Calculated properties

gaseous SiH3CH2SiH2Me, name: 1,3-disilabutane; ωB97X-D3(BJ); Hirshfeld charge on the CH3 group -0.07 e; Hirshfeld charge on the SiH2 group 0.16 e; Hirshfeld charge on the CH2 group -0.16 e; Hirshfeld charge on the SiH3 group 0.07 e
gaseous OEt⁻, singlet, anion of: ethoxyl radical; ωB97X-D3(BJ); Hirshfeld charge on the CH3 group -0.19 e; Hirshfeld charge on the CH2 group -0.21 e; Hirshfeld charge on the O atom -0.60 e
gaseous MeSO3H, name: methanesulfonic acid; ωB97X-D3(BJ); Hirshfeld charge on the CH3 group 0.11 e; Hirshfeld charge on the S atom 0.52 e; Hirshfeld charge on the OH group 0.00 e; Hirshfeld charge on each O atom that bears no H -0.33 e
gaseous PhOMe, name: anisole; ωB97X-D3(BJ); Hirshfeld charge on the CH3 group 0.13 e; Hirshfeld charge on the O atom -0.14 e; Hirshfeld charge on the C atom that bears no H 0.06 e; least positive Hirshfeld charge on one CH group -0.03 e; most positive Hirshfeld charge on one CH group 0.01 e
gaseous EtCpH⁺, doublet, cation of: 1-ethylcyclopentadiene; ωB97X-D3(BJ); Hirshfeld charge on the CH3 group 0.09 e; least positive Hirshfeld charge on one CH2 group 0.13 e; most positive Hirshfeld charge on one CH2 group 0.17 e; Hirshfeld charge on the C atom that bears no H 0.13 e; least positive Hirshfeld charge on one CH group 0.14 e; most positive Hirshfeld charge on one CH group 0.21 e
gaseous MeCHO⁺, doublet, cation of: acetaldehyde; ωB97X-D3(BJ); Hirshfeld charge on the CH3 group 0.36 e; Hirshfeld charge on the CH group 0.49 e; Hirshfeld charge on the O atom 0.15 e; Hirshfeld spin population on the CH3 group 0.12; Hirshfeld spin population on the CH group 0.16; Hirshfeld spin population on the O atom 0.72